Computed values

| formula | space group | case | method | remark | result |
|---|---|---|---|---|---|
| h-BN | P63/mmc | B on N's site, at the measured lattice, charge +1, spin 1/2, about C1 symmetry, nucleus: B with 3 N at 1.44 to 1.46 Å, 3.83 Å from the atom with the most spin | DD-PBE0 on HSE06 geometries | the state is in doubt | isotropic ¹¹B hyperfine coupling a 11.2 MHz; axial ¹¹B hyperfine coupling b (A∥ = a + 2b) 1.89 MHz; quadrupole coupling eQVzz/h of ¹¹B 3.68 MHz; net spin on the atom (in its Voronoi cell) 0.013 electrons |
| wurtzite aluminum nitride | - | complex formed by B at the Al position and Ge at the Al position, charge 0, spin 1/2, about C1 symmetry, nucleus: B with 4 N at 1.58 to 1.69 Å, part of the defect, 3.14 Å from the atom with the most spin | PBEsol on HSE06 geometries | this charge is never the stable one | isotropic ¹¹B hyperfine coupling a 24.9 MHz; axial ¹¹B hyperfine coupling b (A∥ = a + 2b) 2.40 MHz; quadrupole coupling eQVzz/h of ¹¹B -0.38 MHz; net spin on the atom (in its Voronoi cell) 0.021 electrons |
| disilicon dinitride oxide | Cmc2_1, orthorhombic | complex formed by B at the Si position and N on the O site, charge -1, spin 1/2, about C1 symmetry, nucleus: B with 4 N at 1.51 to 1.60 Å, part of the defect, 1.51 Å from the atom with the most spin | r2SCAN on HSE06 geometries | in a test radical the isotropic part was over 25% off the all-electron value | isotropic ¹¹B hyperfine coupling a -26.9 MHz; axial ¹¹B hyperfine coupling b (A∥ = a + 2b) 2.75 MHz |
| magnesium oxide | Fm-3m, cubic | complex formed by B at the Mg position and B at the Mg position, charge +1, spin 1/2, about C2 symmetry, nucleus: B with 3 O at 1.43 to 1.49 Å, 1 B at 1.82 Å and 3 Mg at 2.43 to 2.44 Å, part of the defect and with the most spin, mean of 2 alike | PBEsol on HSE06 geometries | this charge is never the stable one | isotropic ¹¹B hyperfine coupling a 166 MHz; axial ¹¹B hyperfine coupling b (A∥ = a + 2b) 25.8 MHz; quadrupole coupling eQVzz/h of ¹¹B -0.51 MHz; net spin on the atom (in its Voronoi cell) 0.276 electrons |